{"formula": "cubic Pd (palladium)", "sg": "Fm-3m", "case": "sheared along [-1-12] on (111), cell otherwise free to relax", "xc": "r2SCAN meta-GGA", "remark": "not checked against measurements; a lower, probably false magnetic state was set aside; approximate; only a few wavevectors were tested", "true stress at the onset of the first instability (elastic) [GPa]": 3.32, "engineering shear strain γ at first instability [%]": 10.0}
{"formula": "cubic CuBe", "sg": "Pm-3m", "case": "under [111] uniaxial tensile stress", "xc": "r2SCAN meta-GGA", "remark": "not checked against measurements; approximate; only a few wavevectors were tested", "critical true stress σ_c (phonon instability occurs first) [GPa]": 22.5, "relative elongation ΔL/L_0 at the first loss of stability [%]": 11.2}
{"formula": "tetragonal Mo5Si3 (pentamolybdenum trisilicide)", "sg": "I4/mcm", "case": "W5Si3 prototype, [001] tensile loading, all other stresses zero", "xc": "r2SCAN meta-GGA", "remark": "not checked against measurements; approximate; only a few wavevectors were tested", "critical true stress σ_c (phonon instability occurs first) [GPa]": 22.3, "relative elongation ΔL/L_0 at the first loss of stability [%]": 9.8}